DFT-PBEsol predicts that SrBO3 (P1) (on the lattice of BaBO3) (remark: without LO-TO splitting) has an ω_max(Γ) of 1387 1/cm.
DFT-r2SCAN predicts that In3GaAlSb5 (R3m) (remark: without LO-TO splitting) has an ω_max(Γ) of 314 1/cm.
PET-OMat-S (machine-learned potential) gives LaPdSi (I41md) (remark: without LO-TO splitting) an ω_max(Γ) of 294 1/cm.
DFT-PBEsol predicts that La4N3 (Pm-3m) (remark: without LO-TO splitting) has an ω_max(Γ) of 276 1/cm.
rVV10 predicts that TaSe2 (R-3m) (-0.75% uniaxial strain along [11-20]) (remark: without LO-TO splitting) has an ω_max(Γ) of 252 1/cm.
DFT-PBEsol predicts that Ga3AlN3As (P3m1) (+2.4% shear strain between [1-100] and [11-20]) (remark: without LO-TO splitting) has an ω_max(Γ) of 621 1/cm.
DFT-HSE06 gives DyRh2PtB (P4/mmm) (remark: without LO-TO splitting) an ω_max(Γ) of 576 1/cm.
DFT-PBEsol gives SnGeSSe (Pmmn) (at 1 GPa) (remark: without LO-TO splitting) an ω_max(Γ) of 185 1/cm.
DFT-HSE06 predicts that LiGaSSe (I212121) (-3% biaxial strain in the (010) plane) (remark: without LO-TO splitting) has an ω_max(Γ) of 380 1/cm.
DFT-r2SCAN gives InGaO3 II (remark: without LO-TO splitting) an ω_max(Γ) of 674 1/cm.
DFT-PBEsol predicts that MgCd2Se3 (P-3m1) (remark: without LO-TO splitting) has an ω_max(Γ) of 261 1/cm.
DFT-PBEsol gives InGa5AlAs7 (R3m) (remark: without LO-TO splitting) an ω_max(Γ) of 364 1/cm.
MEAM (force field) predicts that MoPt (Pmma) (+0.5% uniaxial strain along [001]) (remark: without LO-TO splitting) has an ω_max(Γ) of 337 1/cm.
MACE-MPA-0+D3(BJ) (machine-learned potential) predicts that Ga2PAs (P3m1) (+2.25% shear strain between [11-20] and [1-100]) (remark: without LO-TO splitting) has an ω_max(Γ) of 365 1/cm.
DFT-r2SCAN gives WRu2Ni (P4/mmm) (+2% uniaxial strain along [001]) (remark: doubtful: differences from other cells or methods may come from unequal k-meshes, smearings or other settings; without LO-TO splitting) an ω_max(Γ) of 234 1/cm.
DFT-PBEsol gives BaPdZn2In (Imm2) (at 2 GPa) (remark: without LO-TO splitting) an ω_max(Γ) of 193 1/cm.